DFT results

[SevenNet-0 (machine-learned potential)] Ti3VSi8 (Amm2): formation energy from the elements = -0.53 eV/atom
[PBEsol] Bi2O2Se (I4/mmm), +1.6% biaxial strain in the (001) plane: calculated E_gap = 0.24 eV
[PBEsol] InN, -2.4% equibiaxial strain in (11-20): lowest zone-center optical phonon frequency (negative if imaginary) = 80.76 cm⁻¹
[optB86b-vdW] tetragonal BaTiO3, -1% strain applied along the [100] axis: calculated E_gap = 1.83 eV; vs measured: BaTiO3 (P4mm): band gap = 3.3 eV (n-type)